Task: estimate the HSE06-D3//r²SCAN+rVV10 result for Si(OEt)4 adsorbed on GaN(0001), with OH on three in four of the top Ga atoms and H2O on the rest (coverage 0.95 per nm², intact) (remark: not checked against measurements; the slab has an unscreened polarization field; the surface is metastable, as it has a lower form).
Answer: binding energy to the surface (negative if bound) -1.03 eV

Task: estimate the r2SCAN result for an O vacancy with added H and F near the interface of amorphous Al2O3 on β-Ga2O3(-201) (depth 1.1 Å in β-Ga2O3 (from interface 1)) (remark: one site in one model; its depth differs with its charge; not checked against measurements).
Answer: energy to remove the bound H and F as free atoms at constant charge +2 8.88 eV, binding energy (positive if bound) relative to a free H atom and a free F atom (Fermi level at the VBM of β-Ga2O3) 8.88 eV, binding energy (positive if bound) relative to a free H atom and a free F atom (Fermi level at mid-gap of β-Ga2O3) 8.73 eV and binding energy (positive if bound) relative to a free H atom and a free F atom (Fermi level at the CBM of β-Ga2O3) 5.71 eV